First-principles data

crystal  symmetry  system  functional  remark  result
RuGaF6  R-3  -  HSE03  -  largest on-site spin moment 0.897 μ_B
BiCu₂Sn  P6̄m2  -  r²SCAN  -  calculated Eg 0.00 eV
BSe  Fm3̄m  -  r2SCAN+rVV10  -  aggregate compressional wave velocity VP 6.404 km s⁻¹; S-wave velocity of the polycrystalline material 3.855 km s⁻¹; Debye temperature ΘD from the average sound velocity 540.6 K
UPt2Ge2  P4/nmm  -  r²SCAN  -  magnetic moment per atom 0.48 μB per atom
Ni7Ge3Si  P-6m2  -  SevenNet-l3i5 (machine-learned potential)  -  volume 12.2 Å³ per atom
C₈Si₅Ta₃  P3m1  -  HSE06  doubtful: it includes the strain energy of another functional's geometry  formation energy per atom 0.00 eV per atom
Hf2NbSnS8  P2/m  -  rVV10  -  lowest Γ-point phonon frequency excluding acoustic modes (imaginary reported as negative) 37.20 cm⁻¹
CdHgTe₄Zn₂  Pmm2  Pm ordering, 62% unlike pairs  MACE-MPA-0+D3(BJ) (machine-learned potential)  -  volume 31.8 Å³ per atom